| formula | symmetry | system | functional | result |
|---|---|---|---|---|
| C7H8S | P21 | +1.2% biaxial strain in the (010) plane | r2SCAN+D4 | computed smallest valence-to-conduction band gap at the same k-point 3.797 eV |
| HgPbF6 | R-3 | with the lattice vectors of HgCrF6 | HSE06 | computed smallest valence-to-conduction band gap at the same k-point 3.167 eV |
| Ag15P4S16Cl3 | I-43d | biaxially strained by -1.5% in the (110) plane | HSE06 | computed smallest valence-to-conduction band gap at the same k-point 2.573 eV; strain energy per atom 1.639 meV per atom; half-trace of the in-plane stress tensor (compression negative) -0.778 GPa |
| Au2AlBSe4 | I-4 | - | PBEsol | computed smallest valence-to-conduction band gap at the same k-point 0.261 eV |